Calculated properties

Compound & System & Method & Remark & Result \\
\hline
Si(100)-(2×1) surface made up of H–Si–Si–NH2 dimers with all NH2 groups on one side of the row & band of the Si-N stretch of NH bonded to Hf and Si (one mode per cell) at the reacting site after the step N-H* + HfCl4 → N-HfCl3* + HCl, supercell cross-section 1.2 nm² & PBEsol & not checked against measurements; the product may have lower forms; rough, from few k-points & infrared intensity (per cell, summed over both in-plane directions) 170 km/mol \\
α-cristobalite SiO2(101) slab bearing 4.9 single silanols (≡Si-OH) per square nanometer of surface & band of the bend of OH bonded to Si (mixed with the Si-O stretch of OH bonded to Si; the 2nd highest in wavenumber of 3 such; 4 modes per cell) at the reacting site after the step Hf-O-H* + ZrCl4 → Hf-O-ZrCl3* + HCl (earlier: HfCl4 binds at O-H and loses Cl as HCl, then H2O replaces the grafted group's Cl with OH, releasing HCl (three times)), supercell cross-section 1.6 nm² & PBEsol & not checked against measurements; the product may have lower forms & infrared intensity (per cell, field normal to the surface) 160 km/mol \\